Calculated properties

Within TASK, interstitial O near the a-SiO₂/a-InGaZnO₄ interface (1.7 Å into the amorphous InGaZnO4 from interface 2, bonded to 1 O at charge +2, bonded to 1 Ga + 1 In + 1 Zn at charge -2) (remark: one site in one model; shallow levels aren't counted) is found to have a stable charge state at the VBM of amorphous InGaZnO₄ of 1 e and a defect charge state with the Fermi level at the conduction band edge of amorphous InGaZnO₄ of -2 e.